DFT results

We ran HSE06 hybrid DFT on a technetium atom occupying an indium lattice site (Tc_{In}) in c-In2O3 (S = 1/2 center of charge +3 and roughly C2 symmetry, on the In site coordinated by 6 O at 2.19 Å on average) and found that its sum of In atomic spin populations is 0.03 electrons, its sum of O atomic spin populations is 0.20 electrons and its sum of Tc atomic spin populations is 0.78 electrons.